Simulation summary

CuO(g) + e⁻ → Cu⁻(g) + O(g) by B2GP-PLYP-D3(BJ)//ωB97X-D3(BJ) (remark: not checked against measurements) => thermodynamic threshold (T = 0 K) 1.62 eV
one In atom on free-standing monolayer 1H-MoSe2 with one Mo vacancy, where it lands by r2SCAN+rVV10 (remark: this method missed its lab check) => distance from the sheet's mid-plane 0.01 angstrom
Ni(cyclo[C(CHCH3)CHCHCHCH]) adsorbed on Si-terminated NiSi2(111) by rev-vdW-DF2 (remark: a bond is so stretched that an adsorbate may be little more than its pieces) => shortest Ni-Si distance (adsorbate Ni, surface Si) 2.23 angstrom, shortest bond from adsorbate Ni to surface Ni 2.59 angstrom, shortest C-Si distance (adsorbate C, surface Si) 2.00 angstrom, longest C–C bond in the adsorbed species 1.53 angstrom
gas-phase LuH homolysis to Lu and H by r2SCAN-D4//ωB97X-D3(BJ) (remark: not checked against measurements; includes a large, rough spin-orbit shift; an atom's spin-orbit lowering may be too small) => bond dissociation energy (BDE) at 0 K 2.91 eV
amorphous InGaZnO4, Ga atom (bonded to 4 O at 1.80 to 1.91 Å), defect-free, quenched sample 2 by HSE06 on r2SCAN geometries (remark: such values missed their lab check; a learned potential made the glass) => ⁷¹Ga NMR quadrupolar coupling parameter C_Q 29.2 MHz
Cu atom dissolved interstitially in amorphous ZrSiO$_4$, q = +2, ensemble mean over amorphous models, lowest-energy site in each by DFT-r2SCAN (remark: this method missed its lab check; a learned potential made the glass) => d$_{NN}$ of Cu 1.84 angstrom
isolated neutral W–Bi diatomic system, lowest-lying state found, measured from the free-atom dissociation limit by scalar-relativistic LDA (remark: not checked against measurements) => interaction energy at a separation of 0.45 Å 8038.3 eV, interaction energy at a separation of 0.5 Å 5575.2 eV, interaction energy at a separation of 0.6 Å 2883.7 eV, interaction energy at a separation of 0.7 Å 1608.0 eV, interaction energy at a separation of 0.8 Å 937.3 eV, interaction energy at a separation of 0.9 Å 566.9 eV
V,N-codoped t-Hf$_{0.5}$Zr$_{0.5}$O$_2$ (P42/nmc) with 12.5% V on the cation sublattice and 6.25% N on the anion sublattice, zero stress, one Hf$_{14}$Zr$_{14}$V$_4$O$_{60}$N$_4$ special quasirandom structure (SQS) by DFT (LDA) (remark: not checked against measurements; the tetragonal cell is distorted, and is tetragonal only on average) => one third of the trace of the optical dielectric tensor 5.85